Computed values

Q: What does r2SCAN give for a F interstitial defect in RuO3 (space group P6_322) (remark: with one O atom pushed out of its site, with the framework broken)?
A: The F binding energy (one added atom) is -0.05 eV.

Task: estimate the r2SCAN result for interstitial F in Ag4Zn3Al2 (space group P-1).
Answer: F binding energy (one added atom) 2.54 eV, volume change on inserting one F atom 14.5 Å^3 and net cell magnetic moment change ΔM for one added F atom 0.00 μ_B

Q: What does LDA give for interstitial F in Zr4SiC3 (space group P63/mmc)?
A: The F binding energy (one added atom) is 3.73 eV, the volume change on inserting one F atom is 8.7 Å^3 and the net cell magnetic moment change ΔM for one added F atom is 0.00 μ_B.

Q: What does r2SCAN give for a F interstitial defect in Mn2Fe7 (space group P-3m1) (remark: with a doubt in its output)?
A: The F binding energy (one added atom) is 0.91 eV.

Task: estimate the r2SCAN result for a F interstitial defect in Ti8GeSi7 (space group P-1).
Answer: F binding energy (one added atom) 0.75 eV, volume change on inserting one F atom 10.5 Å^3 and net cell magnetic moment change ΔM for one added F atom 0.00 μ_B

Task: estimate the r2SCAN result for a F interstitial defect in Hf3GaC (space group Cmcm).
Answer: F binding energy (one added atom) 3.41 eV, volume change on inserting one F atom 6.7 Å^3 and net cell magnetic moment change ΔM for one added F atom 0.00 μ_B

Task: estimate the r2SCAN result for a F interstitial defect in CuGa5O8 (space group F-43m).
Answer: F binding energy (one added atom) 1.72 eV, volume change on inserting one F atom 6.4 Å^3 and net cell magnetic moment change ΔM for one added F atom 1.47 μ_B

Q: What does r2SCAN give for a F interstitial defect in W5N6 (space group P6_3/mcm)?
A: The F binding energy (one added atom) is -0.43 eV, the volume change on inserting one F atom is 4.8 Å^3 and the net cell magnetic moment change ΔM for one added F atom is 0.00 μ_B.